## RhSbSe in P213, at 10 GPa
PET-OMat-S (machine-learned potential) results
volume: 18.9 Å³/atom

## zinc-blende AlAs in F-43m, (001) plane strained biaxially by -1.5%
DD-RSH-CAM results
theoretical smallest direct gap: 2.946 eV
measured: unstrained AlAs (F-43m): smallest direct gap 3.02 eV

## CdZn4Se4Te in Imm2
PET-MAD-S 1.6 (machine-learned potential) results
bulk modulus: 55 GPa

## TaTi5Sb2 in P-4m2
DFT-PBEsol results
remark: without LO-TO splitting
top optical phonon: 294 cm-1

## WTa2B2 in P4/mbm
PET-MAD-S 1.6 (machine-learned potential) results
lowest optical phonon at the zone centre (negative if imaginary): 134.1 cm⁻¹

## Nb2AlC in R3m
OFR2 results
density of states within about 0.2 eV of the Fermi level: 0.380 states/eV per atom
mean Fermi velocity: 4.990 10⁵ m/s

## In2Se5 in I4/m
DFT-PBEsol results
hole mass (harmonic mean over directions): 0.512 m_e
shear modulus (Hill average): 16.46 GPa
Young's modulus (Hill average): 40.04 GPa
elastic constant C11: 49.59 GPa
elastic constant C12: -0.59 GPa
elastic constant C13: 11.34 GPa

## GaAlO2 in Cc
MACE-MPA-0 (machine-learned potential) results
energy of mixing from GaO and AlO in the Imm2 structure: -42.35 meV/atom